| crystal | space group | system | functional | remark | result |
|---|---|---|---|---|---|
| (010) ZrSiC$_2$ surface | Pmc2$_1$, #26 | slab thickness = 12.5 Å | DFT (PBEsol) | doubtful | work function 3.5 eV |
| SnSi$_2$Ge$_3$ | Cm, #8 | neutral antisite tin on the silicon sublattice (SnSi) (next to 2 Ge, 1 Si and 1 Sn), calculated in a cell of 36 atoms | DFT (PBEsol) | - | mean outward shift of the defect site's first shell of neighbours 0.163 Å; largest shift of a host atom 0.173 Å |